{"formula": "Ta₂WCu", "sg": "No. 123", "case": "(110) surface plane, 4.6 Å thick layer", "xc": "r2SCAN meta-GGA", "workfunction [eV]": 4.6}
{"formula": "ThCr2Si2-type SrRh₂As₂", "case": "(101) surface plane, 11.4 Å thick layer", "xc": "HISS", "workfunction [eV]": 4.4}
{"formula": "Sc₂N", "sg": "No. 186", "case": "(112̄0) surface plane, 6.4 Å thick layer", "xc": "r2SCAN meta-GGA", "workfunction [eV]": 3.1}
{"formula": "ZrRhAs", "sg": "No. 189", "case": "(101̄0) surface plane, 22.9 Å thick layer", "xc": "HSEsol", "remark": "doubtful: the cell's symmetry or starting geometry may have kept it from a lower structure", "workfunction [eV]": 3.6}
{"formula": "HfZr2Ag", "case": "(110) film, about 9 Å thick, with Ti for the outermost Zr", "xc": "HISS", "workfunction [eV]": 3.2}
{"formula": "RhTeS₂", "sg": "No. 166", "case": "(112̄0) surface plane, 7.1 Å thick layer", "xc": "r2SCAN meta-GGA", "workfunction [eV]": 5.1}
{"formula": "Mo₂AlC", "sg": "No. 160", "case": "(112̄0) surface plane, 7.5 Å thick layer", "xc": "GGA-PBEsol", "workfunction [eV]": 4.1}
{"formula": "Y₂RuCo", "case": "(110)-oriented film, with a thickness of about 7 Å", "xc": "DFT-LDA", "remark": "doubtful", "workfunction [eV]": 3.4}
{"formula": "AuBi", "case": "(101̄0)-oriented film, thickness of about 12 Å, with substitution of the outermost Bi by Sb", "xc": "r2SCAN meta-GGA", "workfunction [eV]": 4.5}
{"formula": "MgScPd4Sn2", "sg": "R-3m", "case": "(11-20) surface, 4.6 Å film", "xc": "r2SCAN+SOC", "workfunction [eV]": 4.0}
{"formula": "Ti₃RuZn₂", "case": "(101)-oriented film, ~9 Å slab cut parallel to {310} of the cubic parent structure, with Hf occupying the outermost Ti sites", "xc": "HSE12s", "remark": "doubtful", "workfunction [eV]": 3.7}
{"formula": "Mo₂RuCu", "sg": "No. 99", "case": "(110) surface plane, 4.5 Å thick layer", "xc": "HSE06 hybrid DFT", "workfunction [eV]": 4.6}
{"formula": "YbNi4As2", "sg": "P42/mnm", "case": "(001) surface, 9.2 Å film", "xc": "MS1", "workfunction [eV]": 4.2}
{"formula": "Sc₄IrCu₂Al", "sg": "No. 166", "case": "(101̄0) surface plane, 6.6 Å thick layer", "xc": "DFT-LDA", "workfunction [eV]": 3.2}
{"formula": "BaSnBi₂", "sg": "No. 63", "case": "(010) surface plane, 12.3 Å thick layer", "xc": "r2SCAN meta-GGA", "workfunction [eV]": 2.9}
{"formula": "Zr₆Ru₅Pd", "sg": "No. 71", "case": "(001) surface plane, 6.9 Å thick layer", "xc": "WC", "workfunction [eV]": 3.8}
{"formula": "Co3Zn2Ge2", "case": "(0001) film, about 13 Å thick (on the ordered crystal's own axes), with Ag for the outermost Zn", "xc": "DFT-LDA", "workfunction [eV]": 3.9}
{"formula": "B19 MoRh", "case": "(001) surface plane, 14.3 Å thick layer", "xc": "HISS", "workfunction [eV]": 4.8}
{"formula": "L12 Pt₃In", "sg": "No. 221", "case": "(111) surface plane, 9.2 Å thick layer", "xc": "GGA-PBEsol", "workfunction [eV]": 5.0}
{"formula": "Mo₂CoB₂", "sg": "No. 71", "case": "(100) surface plane, 9.4 Å thick layer", "xc": "r2SCAN+rVV10", "workfunction [eV]": 4.6}
{"formula": "Pd₅Au", "sg": "No. 12", "case": "(100) surface plane, 11.3 Å thick layer", "xc": "r2SCAN+SOC", "workfunction [eV]": 5.3}
{"formula": "SrMgZnGe₂", "sg": "No. 119", "case": "(100) surface plane, 6.6 Å thick layer", "xc": "r2SCAN meta-GGA", "workfunction [eV]": 3.8}
{"formula": "Mg4ZnGa", "case": "(110) film, about 12 Å thick, with In for the outermost Ga", "xc": "HSE06 hybrid DFT", "workfunction [eV]": 3.9}
{"formula": "Ti₃AuAl₂", "sg": "No. 123", "case": "(110) surface plane, 6.0 Å thick layer", "xc": "r2SCAN meta-GGA", "workfunction [eV]": 4.2}
{"formula": "CaMgZn₂Al", "sg": "No. 119", "case": "(100) surface plane, 8.4 Å thick layer", "xc": "DFT-LDA", "workfunction [eV]": 3.6}
{"formula": "ScRu₂Bi", "case": "(110)-oriented film, thickness of about 9 Å, with substitution of the outermost Ru by Fe", "xc": "HSE06 hybrid DFT", "workfunction [eV]": 3.6}
{"formula": "VWCr₂", "sg": "No. 225", "case": "(110) surface plane, 8.3 Å thick layer", "xc": "r2SCAN meta-GGA", "workfunction [eV]": 4.9}
{"formula": "SrCa₂Al", "case": "(110)-oriented film, around 8 Å in thickness, indices relative to the ordered structure's axes, outermost Ca exchanged for Sc", "xc": "r2SCAN meta-GGA", "workfunction [eV]": 3.1}
{"formula": "HfPdSi", "sg": "No. 189", "case": "(101̄0) surface plane, 7.6 Å thick layer", "xc": "rev-vdW-DF2", "workfunction [eV]": 4.2}
{"formula": "Au7Zn2Ga2", "sg": "Imm2", "case": "(010) surface, 18.5 Å film", "xc": "HISS", "workfunction [eV]": 4.8}
{"formula": "InBiS₂", "sg": "No. 11", "case": "(100) surface plane, 12.5 Å thick layer", "xc": "DFT-LDA", "remark": "doubtful", "workfunction [eV]": 4.7}
{"formula": "Ti₂NbSn", "sg": "No. 63", "case": "(001) surface plane, 9.4 Å thick layer", "xc": "MS-B86bl", "workfunction [eV]": 4.2}